- half-Heusler CoTaSb: r²SCAN crystallographic density Dx 11.54 g cm⁻³, energy above the lowest-energy combination of other phases 214 meV/atom, atomisation energy per atom 5.16 eV/atom, N(EF) 0.95 per eV per atom
- SnSrSb2 (I-42d, No. 122), temperature: 300, bands: hse06, doping: 20: r2SCAN's bands fitted to HSE06's (with spin-orbit coupling) HSE06+SOC band gap of the bands used (negative for band overlap) 0.20 eV
- Pb13Ga2Y5 (Pmm2, No. 25): r²SCAN enthalpy of formation -0.36 eV/atom
- RuZnS4 (P2_1/c, No. 14), (010) facet: r²SCAN specific surface energy 0.71 J m-2
- BaSrErTaO6 (I-4), no spin: r2SCAN+rVV10 enthalpy of formation -3.56 eV/atom
- AgZn2AlS4 (Pmn21): HSE06+D3 calculated Eg 3.41 eV
- Ti4Be3N6 (R3m, No. 160): r²SCAN volume per atom 8.5 Å³ per atom
- BeMg3Si2O8 (R3, No. 146): r²SCAN αV/3 at 300 K (r2SCAN, full QHA) 1.7 ppm/K, percentage of the positive CTE contribution offset by negative-Grüneisen modes at 300 K (r2SCAN) 50 %, relaxation strength for thermoelastic damping (TED) at 300 K from r2SCAN 0.42 parts per thousand
- Ga2Ba5Li2P4H2S2 (Imm2, No. 44): r²SCAN crystallographic density Dx 4.47 g cm⁻³, atomisation energy per atom 3.74 eV/atom
- Ta3C2N (P6_3/mmc, No. 194), (20-21) facet: r²SCAN specific surface energy 2.71 J m-2
- AlGa2Mg6LiTe9 (C222, No. 21): an independent-particle absorption spectrum (r2SCAN+rVV10, shifted to HSE06's gap) calculated energy of the absorption threshold above the fundamental gap 0.19 eV, birefringence value (Δn) at λ = 589 nm 0.119, RI at 589 nm 2.94
- AuSbSe (Pca2_1, No. 29): HSE06 with spin-orbit coupling where it matters, at 300 K conduction-band DOS effective mass from HSE06 0.47 m_0